{"formula": "rhombohedral NiZn2Cu4", "sg": "R3m, #160", "xc": "r²SCAN", "density of states within about 0.2 eV of the Fermi energy [states/eV per atom]": 0.418}
{"formula": "cubic PtGa", "sg": "Pm-3m, #221", "xc": "GGA-PBEsol", "density of states within about 0.2 eV of the Fermi energy [states/eV per atom]": 0.408, "mean carrier speed at the Fermi energy [10⁵ m/s]": 7.830}
{"formula": "orthorhombic MgPt4Ni2Pd2", "sg": "Imm2, #44", "xc": "r2SCAN+rVV10", "density of states within about 0.2 eV of the Fermi energy [states/eV per atom]": 0.663, "spin polarisation of the electronic states near the Fermi level [%]": -30.40, "maximum atom-resolved spin moment [μ_B]": 1.026}
{"formula": "tetragonal Cr8Ru", "sg": "I4/mmm, #139", "case": "+1.5% biaxial strain parallel to (001)", "xc": "GGA-PBEsol", "density of states within about 0.2 eV of the Fermi energy [states/eV per atom]": 1.021, "energy difference ΔE with respect to the unstrained lattice [meV/atom]": 8.620, "avg. in-plane stress (+ = tension) [GPa]": 7.966}
{"formula": "tetragonal Lu2Ni4InSi3", "sg": "P-4m2, #115", "xc": "DFT-LDA", "density of states within about 0.2 eV of the Fermi energy [states/eV per atom]": 0.536}
{"formula": "orthorhombic Hf3Pt", "sg": "Cmcm, #63", "xc": "BLYP", "density of states within about 0.2 eV of the Fermi energy [states/eV per atom]": 1.140}
{"formula": "IrCo2PdGa4", "sg": "R-3m", "xc": "r²SCAN", "density of states within about 0.2 eV of the Fermi energy [states/eV per atom]": 0.275, "spin polarisation of the electronic states near the Fermi level [%]": 11.18, "polycrystalline shear modulus in the Voigt-Reuss-Hill approximation [GPa]": 62.42, "Young's modulus E in the Hill approximation [GPa]": 167.1, "elastic constant C11 [GPa]": 264.0, "elastic constant C12 [GPa]": 132.9}
{"formula": "WPdNi2Ge2", "sg": "P4mm", "case": "+2.25% shear strain between [110] and [001]", "xc": "optPBE-vdW", "density of states within about 0.2 eV of the Fermi energy [states/eV per atom]": 0.766}
{"formula": "trigonal Ru2Ga2Ge", "sg": "P-3m1, #164", "xc": "GGA-PBEsol", "density of states within about 0.2 eV of the Fermi energy [states/eV per atom]": 0.506}
{"formula": "cubic CaMgPt4", "sg": "F-43m, #216", "xc": "r²SCAN", "density of states within about 0.2 eV of the Fermi energy [states/eV per atom]": 0.749}
{"formula": "rhombohedral NiGaPb2O6", "sg": "R3, #146", "xc": "AM05", "density of states within about 0.2 eV of the Fermi energy [states/eV per atom]": 0.328, "spin polarisation of the electronic states near the Fermi level [%]": 6.29, "maximum atom-resolved spin moment [μ_B]": 1.511}
{"formula": "rhombohedral Ga5NAs3Sb", "sg": "R3m, #160", "xc": "v2-sregTM", "density of states within about 0.2 eV of the Fermi energy [states/eV per atom]": 0.081}
{"formula": "tetragonal LaY2Co2B2O3", "sg": "I4/mmm, #139", "case": "(001) biaxial strain, ε∥ = +1%, ε⊥ = 0", "xc": "r²SCAN", "density of states within about 0.2 eV of the Fermi energy [states/eV per atom]": 0.288, "energy difference ΔE with respect to the unstrained lattice [meV/atom]": 3.037, "avg. in-plane stress (+ = tension) [GPa]": 3.969}
{"formula": "tetragonal FeCo8", "sg": "I4/mmm, #139", "case": "uniaxially strained by -1% along [110]", "xc": "GGA-PBEsol", "density of states within about 0.2 eV of the Fermi energy [states/eV per atom]": 1.044, "spin polarisation of the electronic states near the Fermi level [%]": -68.59, "maximum atom-resolved spin moment [μ_B]": 2.569, "energy difference ΔE with respect to the unstrained lattice [meV/atom]": 0.575, "longitudinal stress in uniaxial tension (+) or compression (−) [GPa]": -1.811}
{"formula": "tetragonal Nb3Ga2", "sg": "P4/mbm, #127", "xc": "HSE", "density of states within about 0.2 eV of the Fermi energy [states/eV per atom]": 0.324}
{"formula": "tetragonal Pt5NiZn4", "sg": "P4/mmm, #123", "xc": "revTPSS", "density of states within about 0.2 eV of the Fermi energy [states/eV per atom]": 0.508, "spin polarisation of the electronic states near the Fermi level [%]": -37.71, "maximum atom-resolved spin moment [μ_B]": 0.778}